At the r²SCAN+rVV10 level, monoclinic (P21/c) Hf0.5Zr0.5O2 with Mg on 3.12% of the cation sites and compensating vacancies on 1.56% of the O sites (clamped to the polar phase's (111) plane at +1% biaxial strain, in its own lowest orientation, one quasi-random Zr16Hf15MgO63 cell) shows a mean atomic charge of Mg from Bader analysis of 1.76 e, a mean atomic charge of Hf from Bader analysis of 2.72 e, a mean atomic charge of Zr from Bader analysis of 2.67 e and a mean atomic charge of O from Bader analysis of -1.35 e. According to r²SCAN+rVV10, Mg-substituted m-phase Hf0.5Zr0.5O2 (P21/c) with a Mg cation fraction of 6.25% and a compensating O-vacancy fraction of 3.12% (epitaxial constraint: polar phase (001), biaxial strain 0%, orientation of lowest energy for this phase, 1 SQS, Hf15Zr15Mg2O62) has a mean atomic charge of Mg from Bader analysis of 1.77 e, a mean atomic charge of Hf from Bader analysis of 2.71 e, a mean atomic charge of Zr from Bader analysis of 2.67 e and a mean atomic charge of O from Bader analysis of -1.36 e. According to r²SCAN+rVV10, wz-ZnO with a cation-site Mg concentration of 66.7% ((0001) growth plane, 0% biaxial strain, disorder represented by a single quasi-random Mg32Zn16O48 supercell) has a mean atomic charge of Mg from Bader analysis of 1.73 e, a mean atomic charge of Zn from Bader analysis of 1.26 e and a mean atomic charge of O from Bader analysis of -1.58 e. At the r²SCAN+rVV10 level, polar Pca2₁ HfO2 containing Mg on 3.12% of cation sites together with compensating O-site vacancies on 1.56% of O sites (epitaxial constraint: polar phase (111), biaxial strain +3%, orientation of lowest energy for this phase, 1 SQS, Hf31MgO63) shows a mean atomic charge of Mg from Bader analysis of 1.77 e, a mean atomic charge of Hf from Bader analysis of 2.73 e and a mean atomic charge of O from Bader analysis of -1.37 e. At the r²SCAN+rVV10 level, Mg-substituted m-phase ZrO2 (P21/c) with a Mg cation fraction of 3.12% and a compensating O-vacancy fraction of 1.56% (epitaxial constraint: polar phase (111), biaxial strain -1%, orientation of lowest energy for this phase, 1 SQS, Zr31MgO63) (remark: the monoclinic phase is strongly distorted) shows a mean atomic charge of Mg from Bader analysis of 1.77 e, a mean atomic charge of Zr from Bader analysis of 2.69 e and a mean atomic charge of O from Bader analysis of -1.35 e.